DFT results

* Ca2Zn3Ge (Pmc21), (110) surface, 11.4 Å film: r²SCAN electronic DOS in a window of about ±0.2 eV centered on the Fermi energy 0.414 states/eV per atom
* ZrScMg(110) surface (I4mm, #107), slab thickness = 11.3 Å: HSE06 electronic DOS in a window of about ±0.2 eV centered on the Fermi energy 0.554 states/eV per atom
* Sn₄CuAuCo₂(10-10) surface (P-3m1, #164), slab thickness = 10.5 Å: HISS electronic DOS in a window of about ±0.2 eV centered on the Fermi energy 0.469 states/eV per atom
* Zn₆Ni₅Ir(010) surface (Cmmm, #65), slab thickness = 6.1 Å: LDA electronic DOS in a window of about ±0.2 eV centered on the Fermi energy 0.530 states/eV per atom